DFT results

crystal; symmetry; system; method; remark; result
NbSi2; No. 180; suspended (10-10)-oriented film, 1.2 nm in thickness,, 17 atomic layers, both faces Si-terminated and cut 0.66 Å above the next Si layer, 300 K, current along [0001]; r2SCAN; not checked against measurements; "Sharvin conductance per unit width with EF shifted by -0.2 eV 3.47 G₀/nm; Sharvin conductance per unit width with EF shifted by -0.1 eV 4.17 G₀/nm; Sharvin conductance per unit width with EF shifted by +0.1 eV 4.70 G₀/nm; Sharvin conductance per unit width with EF shifted by +0.2 eV 3.54 G₀/nm"
amorphous ternary oxide containing gallium and zinc in a mole ratio of 2 to 1; -; "H atom (neighbours Ga at 1.68 Å (which has 3 O), Ga at 1.73 Å (3 O); nearest O at 2.69 and 2.82 Å) at an O vacancy holding one H (charge +1; as H on metal; the missing O was bonded to 3 Ga; nearest metals Ga at 1.6 Å, Ga at 2.2 Å, Ga at 2.7 Å, Zn at 3.2 Å and Ga at 3.5 Å)"; HSE06 on r2SCAN geometries; "such values missed their lab check, which had only other elements; a learned potential made the glass"; "²H quadrupole coupling constant C_Q 0.064 MHz; ηQ 0.57"
Sn-decorated Σ3(112)/[1-10] STGB in fcc-Rh; -; substituting for Rh, 1.41 solute atoms per nm²; PBEsol + Landauer transport; "the same calculation in r2SCAN missed its lab check on pure metals' clean boundaries; may not be converged"; "excess specific resistance relative to the clean boundary 0.037 fΩ m²; ASR (area-specific resistance) 0.422 fΩ m²; average reflection probability R 49.2 %; area-normalised Landauer conductance, G/A 1.166 ×10¹⁵ S/m²"
Zn2SiO4 glass; -; reaction Zn-O + CH3OH → Zn-OCH3 + H-O of one molecule with one Zn-O bond, at one 2.01 Å bond picked as typical, with the attacked Zn bonded to 4 O, and the leaving O to 1 Si and 3 Zn at angles of 95°, 123° and 135° to the bond, before the molecule comes; r2SCAN+rVV10; a learned potential made the glass; "QTAIM charge of the attacked Zn center 1.34 e; leaving O Bader charge -1.48 e"